We ran GGA-PBEsol on lead incorporated on the aluminum sublattice in Al2B5N7 (space group #5) (sublattice concentration 1/6) and found that its substitution energy E_sub is 9.7 eV.

When arsenic incorporated on the phosphorus sublattice in ZrP2O7 (space group #58) (sublattice concentration 1/8) is calculated with r²SCAN (remark: doubtful: two programs disagree under PBEsol), the substitution energy E_sub is 4.0 eV.

When aluminum incorporated on the silicon sublattice (site 2 of 5) in Ge6Si5C (space group #25) (sublattice concentration 1/20) is calculated with r2SCAN+SOC (remark: doubtful: it includes the strain energy of another functional's geometry), the substitution energy E_sub is -0.4 eV.

We ran GAM on the (101) surface plane of Au2In (space group #140) (6.8 Å slab) and found that its work function Φ is 4.3 eV.